a-Zn2SiO4, reaction Zn-O + CH3OH → Zn-OCH3 + H-O of one molecule with one Zn-O bond, for cleavage of one typical Zn–O bond of length 2.11 Å, Zn center bound to 4 O, departing O bound to 1 Si and 3 Zn, angles at O of 83°, 85° and 125° to the bond by transition-state theory on r²SCAN+rVV10 (remark: not checked against measurements; a learned potential made the glass; other bonds change too; may be several orders of magnitude too high; the search is unsure in glasses with a metal; a higher saddle may lie on the way; no tunnelling or back reaction) → log10 of the rate in s⁻¹, normalized per bond, at the equilibrium gas loading for 1 bar and 25 °C -32.8